{"formula": "Pd2Al3Sn", "sg": "Pn-3m", "xc": "r2SCAN meta-GGA", "DOS near EF (about ±0.4 eV) [states/eV per atom]": 0.337, "highest zone-center phonon frequency of the computed cell [cm⁻¹]": 270.2}
{"formula": "SnGeO4", "sg": "Pmmm", "case": "+4.5% uniaxial strain along [100]", "xc": "r2SCAN meta-GGA", "strain-induced change in total energy [meV atom⁻¹]": 21.62, "σ_uniaxial (tensile > 0) [GPa]": 13.87}
{"formula": "Ba2PdGa", "sg": "R3m", "xc": "HSE06 hybrid DFT", "minimum optical phonon frequency ω_min at the Γ point (imaginary modes negative) [cm⁻¹]": 43.50}
{"formula": "VNb2CN2", "sg": "Amm2", "xc": "PET-OMat-S (machine-learned potential)", "B0 [GPa]": 304}
{"formula": "Ti3MoC2N2", "sg": "P4mm", "xc": "HSE06 hybrid DFT", "theoretical band gap [eV]": 0.00}
{"formula": "PtNiSe4", "sg": "C2/m", "case": "on the lattice of PtNiS4", "xc": "PBEsol+DMFT", "theoretical band gap [eV]": 0.00}
{"formula": "RePt8", "sg": "I4/mmm", "xc": "DFT-LDA", "theoretical band gap [eV]": 0.00}
{"formula": "Zr2Co2Ag", "sg": "Immm", "xc": "r2SCAN meta-GGA", "remark": "doubtful: the cells may be in different spin or electronic states, so their differences needn't come from the stated change", "DOS near EF (about ±0.2 eV) [states/eV per atom]": 0.560}
{"formula": "TiPSe", "sg": "Immm", "xc": "r2SCAN meta-GGA", "cell volume per atom [A^3/atom]": 16.7}
{"formula": "Bi2O2S", "sg": "Pnnm", "xc": "OFR2", "formation energy from the elements [eV atom⁻¹]": -1.05}
{"formula": "K2RbBiF6", "sg": "R3", "xc": "SevenNet-l3i5 (machine-learned potential)", "B0 [GPa]": 26}
{"formula": "platinum", "sg": "R-3m", "xc": "r2SCAN meta-GGA", "remark": "without LO-TO splitting", "maximum zone-center phonon frequency (no LO-TO splitting) [cm⁻¹]": 158}
{"formula": "VTiSiC3", "sg": "P3m1", "xc": "HISS", "minimum optical phonon frequency ω_min at the Γ point (imaginary modes negative) [cm⁻¹]": 118.6}
{"formula": "KSeO4", "sg": "P-1", "xc": "HISS", "cell volume per atom [A^3/atom]": 17.9}
{"formula": "Sr3Ag2Mg2P4", "sg": "P-3m1", "case": "-1% biaxial strain in the (10-10) plane", "xc": "CAM-B3LYP", "theoretical band gap [eV]": 3.32}
{"formula": "NaLi2V3O6", "sg": "Cm", "case": "on the lattice of NaLi2Nb3O6", "xc": "HSE06 hybrid DFT", "theoretical min. direct gap [eV]": 0.691}